Computed values

CN2Re3W4 (space group P3m1, trigonal) was studied in DFT (r2SCAN), where its formation enthalpy equals -0.22 eV atom⁻¹.
Within r2SCAN+rVV10, a (02-21)-oriented As3Cd3Hg3Se12SnTl surface (space group R3, rhombohedral) is found to have a γ_surf of 0.42 J/m2.
Within DFT (r2SCAN), a (31-2)-oriented N3Ti3Zr surface (space group C2/m, monoclinic) is found to have an electron work function of 3.01 eV.
Within hybrid DFT (HSE06), GaN (space group P42/mnm, tetragonal) is found to have a calculated smallest direct gap of 3.19 eV, a calculated band-gap energy (incl. SOC) of 3.19 eV, a D_calc of 5.84 g cm⁻³ and an energy above the lowest-energy combination of other phases of 51 meV per atom. As measured, GaN (P63mc) has a density of 6.1 g/cm³ (298 K). As measured, GaN (wurtzite, P63mc) has a band gap of 3.39 eV (298 K).